[r2SCAN+rVV10 on r2SCAN geometries] Rh (metallic rhodium) (space group Fm-3m, cubic), (111) cleavage with Zn replacing Rh atoms at the fracture plane, Γ_Zn = 4.0 nm⁻² (1 per 4 primitive 2D cells), cell charge q = 0, cleaved between atomic planes spaced by 2.19 Å (remark: the same calculation in r2SCAN missed its lab check; r2SCAN probably overstates the clean faces' magnetism): change in relaxed cleavage energy per zinc atom (energy of segregation from the crystal to the cleaved surface, negative means embrittlement) = -0.41 eV, change in relaxed work of separation ΔW_sep/W_sep,0 relative to the pure crystal = -5.0 %